Calculated properties

| compound | symmetry | system | functional | result | lab value |
|---|---|---|---|---|---|
| Cs2BiInI6 | I4/m | - | DFT (r2SCAN) | ΔE<sub>f</sub> -1.06 eV/atom | - |
| Li<sub>4</sub>EuYbSn<sub>2</sub> | No. 123 | - | DFT (r2SCAN) | bulk modulus B 37 GPa | - |
| Sc(OH)3 | R-3 | - | r2SCAN+rVV10 | net magnetization 0.00 μB per atom | - |
| HfZr<sub>2</sub>TiAl<sub>3</sub> | No. 187 | - | DFT (r2SCAN) | calculated band-gap energy 0.00 eV | - |
| BaSnB<sub>2</sub>Se<sub>6</sub> | No. 148 | - | r2SCAN+rVV10 | D<sub>calc</sub> 4.50 g/cc; signed distance to the hull of all other phases (positive above) 140 meV atom⁻¹; energy of cohesion 4.05 eV/atom | - |
| ZnSe·2H<sub>2</sub>O | No. 31 | - | r2SCAN+D4 | cell volume per atom 12.5 Å³ per atom | - |
| LiB<sub>3</sub>O<sub>5</sub> | No. 4 | - | DFT-PBE | net magnetization 0.00 μB per atom | - |
| Ti<sub>6</sub>InPbN | No. 99 | - | DFT (LDA) | cell volume per atom 15.4 Å³ per atom | - |
| TaOsIrSi | C2/m | - | DFT (r2SCAN) | D<sub>calc</sub> 16.72 g/cc; signed distance to the hull of all other phases (positive above) 84 meV atom⁻¹; energy of cohesion 7.54 eV/atom; N(E<sub>F</sub>) 0.36 per eV per atom | - |
| BeVO<sub>2</sub>(AsO<sub>4</sub>) | No. 9 | - | DFT (r2SCAN) | cell volume per atom 13.0 Å³ per atom | - |
| Tl<sub>2</sub>Cu<sub>2</sub>TiS<sub>4</sub> | No. 132 | - | r2SCAN, on the structure from r2SCAN+rVV10, of the electrons alone, at long wavelengths | r2SCAN refractive index 2.843; Δn (r2SCAN) 0.073 | - |
| LaPtSb | No. 216 | spin polarization neglected | DFT (r2SCAN) | bulk modulus B 92 GPa | - |
| Sm3Y3MoTe2 | P-62m | - | DFT-PBEsol | f-electron excitation energy to the unoccupied bands in the Hubbard-I approximation 5.7 eV | - |
| LaHf2TaN5 | Cmcm | - | DFT-PBE | D<sub>calc</sub> 10.67 g/cc; signed distance to the hull of all other phases (positive above) -1 meV atom⁻¹; energy of cohesion 7.21 eV/atom; N(E<sub>F</sub>) 0.09 per eV per atom | - |
| Sr<sub>2</sub>MgH<sub>6</sub> | No. 164 | spin polarization neglected | DFT (r2SCAN) | shear modulus G 39 GPa; elastic modulus (E) 92 GPa | - |
| K<sub>2</sub>TiO<sub>3</sub> | No. 36 | - | DFT (r2SCAN) | ΔE<sub>f</sub> -2.62 eV/atom | K2TiO3 (Cmcm): formation enthalpy -1610 kJ/mol, or -2.781 eV/atom |